polar Pca2_1 Hf0.5Zr0.5O2(001) slab between two RuAl(110) electrodes held at the same potential, N = 8 cation planes, ordered alloy, CsCl-type RuAl electrodes strained to the film, abrupt, single domain, P zero in cubic fluorite, 1/2 extra F per outermost cation at the top interface, P pointing toward the bottom interface | PBEsol with a finer k-mesh on r2SCAN+rVV10 geometries (remark: not checked against measurements; includes any change in the interface's reconstruction) | energy change from the stoichiometric interface (relative to F2 at 0 K, uncorrected): -3.39 eV per F added
short-circuited CoSi2(001)/Hf0.5Zr0.5O2(001)/CoSi2(001) capacitor with a ferroelectric Pca2_1 film and Si-terminated electrodes, 8 cation planes thick, ordered alloy, fluorite-type CoSi2 strained to fit the film, abrupt single-domain model, polarization counted from cubic fluorite, with 1/2 F added for each outermost cation at its top interface, polarized away from the top interface | r2SCAN+rVV10 (remark: not checked against measurements; the electrode is strained by up to 5.1%; an electrode reconstructed; includes any change in the interface's reconstruction) | energy change from the stoichiometric interface (relative to F2 at 0 K, uncorrected): -4.48 eV per F added